First-principles data

ferroelectric orthorhombic ZrO2, Se_O center, lattice site of multiplicity 4 and Wyckoff letter a, bonded to 3 Zr and 1 O, bond lengths averaging 2.23 Å by r²SCAN => distance from the Se atom to its nearest neighbour, O (charge +4) 1.80 Å, displacement of the Se atom from the lattice site (charge +4) 1.20 Å, distance from the Se atom to its nearest neighbour, O (charge +2) 1.88 Å, displacement of the Se atom from the lattice site (charge +2) 0.18 Å, distance from the Se atom to its nearest neighbour, Zr (charge 0) 2.43 Å, displacement of the Se atom from the lattice site (charge 0) 0.48 Å